Simulation summary

At the DFT (r2SCAN) level, the Nb_Mo–P_S pair in 2H-molybdenum disulfide (2H phase, at the experimental lattice parameters, q = 0) shows a Bader charge of one S atom 4.0 Å from the defect center of -0.64 e, a mean Bader charge on 2 S atoms at 4.1 Å from the defect centre of -0.63 e and a mean Bader charge on 2 Mo atoms at 4.1 Å from the defect centre of 1.24 e.